Simulation summary

Compound	System	Method	Remark	Initial-state O 1s binding-energy shift (relative to its element's mean in the defect-free film) [eV]	Initial-state O 1s binding-energy shift (relative to the same atom without the defect) [eV]
a-InGaZnO (In:Ga:Zn = 3:1:1)	O atom (bonded to 3 In; to 4 In without the defect; 3.31 Å from the defect) at an O vacancy with one H 2.7 Å away (charge -1; as H on metal; the missing O was bonded to 4 In; the metals nearest to the vacant site are In at 1.9 Å, In at 2.3 Å, In at 2.6 Å, In at 2.7 Å and In at 2.8 Å)	r²SCAN	not checked against measurements; a learned potential made the glass; it may ionize in a larger cell; metals trap two of the electrons, and in HSE06 such forms are almost never as stable as charge +1; without the cell's charged background, about 0.2 eV higher per unit of positive charge; with the core hole its sign may differ	-0.35	-0.31
non-crystalline In-Zn oxide of metal composition In:Zn = 1:5	O atom (bonded to 1 In and 3 Zn; 3.61 Å from the defect) at interstitial H (charge -1; as a hydroxyl; nearest metals Zn at 2.4 Å, Zn at 2.4 Å, Zn at 2.7 Å, Zn at 2.7 Å and Zn at 3.0 Å)	r²SCAN	not checked against measurements; a learned potential made the glass; it may ionize in a larger cell; metals trap two of the electrons, and in HSE06 such forms are almost never as stable as charge +1; includes a lasting rearrangement of the glass; without the cell's charged background, about 0.2 eV higher per unit of positive charge; with the core hole its sign may differ	0.33	-0.13
amorphous InGaZnO4 quenched at 3 K/ps	O atom (bonded to 2 In and 2 Zn; to 1 In and 3 Zn without the defect; 2.34 Å from the defect) at an O vacancy (charge +2; the missing O was bonded to 2 In and 2 Zn; nearest metals Zn at 2.1 Å, In at 2.2 Å, In at 2.3 Å, Zn at 2.5 Å and Ga at 2.7 Å)	r²SCAN	not checked against measurements; a learned potential made the glass; includes a lasting rearrangement of the glass; without the cell's charged background, about 0.2 eV higher per unit of positive charge; with the core hole its sign may differ	0.08	0.49
non-crystalline In-Ga oxide of metal composition In:Ga = 1:2	O atom (bonded to 1 In and 3 Ga; 2.81 Å from the defect) at interstitial H (charge +1; as a hydroxyl; nearest metals Ga at 2.4 Å, In at 2.6 Å, In at 2.7 Å, In at 2.9 Å and Ga at 3.1 Å)	r²SCAN	not checked against measurements; a learned potential made the glass; without the cell's charged background, about 0.2 eV higher per unit of positive charge; with the core hole its sign may differ	0.27	0.16